Crystal, Symmetry, Functional, Remark, Result
trigonal Al2InN4Sc, P3m1, r2SCAN meta-GGA, -, K_0 170 GPa
SnSi3, P3m1, CHGNet 0.3.0 (machine-learned potential), -, V/N 23.8 Å³ per atom
cubic O6SnSr2Zr, Fm-3m, DFT (PBEsol), -, min. optical phonon freq. at Γ (imag. as negative) -166.4 cm-1
tetragonal In2Ni, I4/mmm, DFT (PBE), -, V/N 19.6 Å³ per atom
monoclinic Co3Ge2Ni, Pm, DFT (PBEsol), -, a-axis lattice constant 4.972 angstrom; b 3.765 angstrom; unit-cell edge length c 7.172 angstrom; D_calc 9.420 g/cm^3; mean distance to the closest neighbouring atom 2.351 angstrom; β angle of the conventional unit cell 91.01 °
Co4N, Pm-3m, DFT (PBE), without LO-TO splitting, highest optical phonon frequency at Γ 626 cm-1
monoclinic GaIn2N4Sc, Cm, r2SCAN meta-GGA, doubtful: it includes the strain energy of another functional's geometry, E_form -0.66 eV/atom
orthorhombic AlZn, Cmmm, r2SCAN meta-GGA, -, density of states within about 0.2 eV of the Fermi energy 0.348 states/eV per atom; mean Fermi velocity ⟨v_F⟩ 13.94 10⁵ m/s